Simulation summary

Calculations on the band of the O-H stretch of weakly hydrogen-bonded OH bonded to Si (the lower in wavenumber of 2 such; one mode per cell) at the reacting site before the step O-HfI3* + H2O → O-HfI2(OH)* + HI (earlier: HfI4 binds at O-H and loses I as HI) on α-cristobalite SiO2(101) surface with 4.9 single silanol groups per nm² (1.6 nm² cell) with DFT-PBEsol (remark: not checked against measurements; rough, from few k-points) yield an in-plane infrared intensity Ix + Iy per cell of 490 km/mol.